Simulation summary

When the potassium platinum germanide K2Pt3Ge3 [#63] is calculated with DFT-r2SCAN, the ΔE_f is -0.44 eV per atom.

When Bi2Sn4SiO13 [#15] is calculated with DFT-HSE06, the calculated band gap is 2.90 eV.